Task: estimate the rev-vdW-DF2 result for a pseudomorphic Fe overlayer on clean TaC(100) (remark: the same calculation in r2SCAN+rVV10 missed its lab check on wetting).
Answer: energy per atom to add monolayer 1 from the unstrained bulk metal (negative if it wets) 1.03 eV, energy per atom to add monolayer 2 from the unstrained bulk metal -0.47 eV, energy per atom to add monolayer 3 from the unstrained bulk metal 0.28 eV, change in surface energy from the first monolayer, against the bulk metal 1.66 J/m² and binding energy per atom of the first monolayer against free atoms (positive if bound) 4.01 eV

Task: estimate the RPBE result for a pseudomorphic Cu overlayer on Nb(110) (remark: the same calculation in r2SCAN+rVV10 missed its lab check on wetting).
Answer: energy per atom to add monolayer 1 from the unstrained bulk metal (negative if it wets) -0.18 eV, energy per atom to add monolayer 2 from the unstrained bulk metal 0.15 eV, energy per atom to add monolayer 3 from the unstrained bulk metal 0.28 eV, change in surface energy from the first monolayer, against the bulk metal -0.38 J/m², binding energy per atom of the first monolayer against free atoms (positive if bound) 3.22 eV and energy per atom to bury the first monolayer under the substrate's top layer 0.85 eV

Task: estimate the rev-vdW-DF2 result for a pseudomorphic Rh overlayer on Ta(100) (remark: the same calculation in r2SCAN+rVV10 missed its lab check on wetting).
Answer: energy per atom to add monolayer 1 from the unstrained bulk metal (negative if it wets) -1.46 eV, energy per atom to add monolayer 2 from the unstrained bulk metal 0.65 eV, energy per atom to add monolayer 3 from the unstrained bulk metal 0.18 eV, change in surface energy from the first monolayer, against the bulk metal -2.14 J/m², binding energy per atom of the first monolayer against free atoms (positive if bound) 7.57 eV and energy per atom to bury the first monolayer under the substrate's top layer 1.00 eV

Q: What does GGA-PBEsol give for pseudomorphic W on Ag(110) (remark: the same calculation in r2SCAN+rVV10 missed its lab check on wetting)?
A: The energy per atom to add monolayer 1 from the unstrained bulk metal (negative if it wets) is 3.63 eV, the energy per atom to add monolayer 2 from the unstrained bulk metal is -0.47 eV, the energy per atom to add monolayer 3 from the unstrained bulk metal is 0.09 eV, the change in surface energy from the first monolayer, against the bulk metal is 5.01 J/m², the binding energy per atom of the first monolayer against free atoms (positive if bound) is 5.51 eV and the energy per atom to bury the first monolayer under the substrate's top layer is -1.05 eV.